Computed values

Compound & Space group & System & Method & Calculated band-gap energy [eV] & experiment \\
\hline
LaRhP & I41md & (110) surface, 4.3 Å film & HSEsol+SOC & 0.00 & bulk LaRhP (I41md): band gap = 0 eV (a metal, no gap) \\
TiNb$_{3}$Ga$_{2}$ & - & (010) surface slab, slab thickness of about 13 Å, surface indexed in the ordered cell & HSE06 hybrid DFT & 0.00 & - \\
TiVC (11$\bar{2}$0) & R3m & thickness t = 7.5 Å & v2-sregTM & 0.00 & - \\
Zr2Ti2C3 & C2/m & - & HSEsol & 0.00 & - \\
β-YF3-type GdF$_{3}$ (010) & - & thickness t = 7.0 Å & HSE06 hybrid DFT & 8.85 & GdF3 (Pnma): band gap = 11.0 eV (film) \\
Ti3Zn2Ga & Cmmm & (100) surface, 7.9 Å film & HSE12s+SOC & 0.00 & - \\
HfTa5W6 & Immm & (001) surface, 13.7 Å film & GGA-PBEsol & 0.00 & - \\
MgZnTe2 & Pna21 & (010) surface, 8.9 Å film & HSE06 hybrid DFT & 3.24 & - \\
PdCu$_{8}$ & I4/mmm & - & HSE06 hybrid DFT & 0.00 & - \\
VNi$_{2}$Ga (100) & I4/mmm & thickness t = 5.9 Å & MGGAC & 0.00 & - \\
NbMnNiGa & F$\bar{4}$3m & - & HSE12 & 0.00 & - \\
Ni$_{2}$CuAl$_{4}$ (10$\bar{1}$1) & R$\bar{3}$m & thickness t = 10.4 Å & HSE06 hybrid DFT & 0.00 & - \\
Ta$_{3}$Cr & Fm$\bar{3}$m & - & r2SCAN meta-GGA & 0.00 & - \\
MnFe$_{2}$Ge (110) & F$\bar{4}$3m & thickness t = 4.0 Å & HSE06 hybrid DFT & 0.00 & - \\
Zr2NiAsP & P63/mmc & (11-20) surface, 7.6 Å film & HSE12 & 0.00 & - \\
Mg$_{5}$Ag$_{6}$Cd & C2/m & - & HSE12s & 0.00 & - \\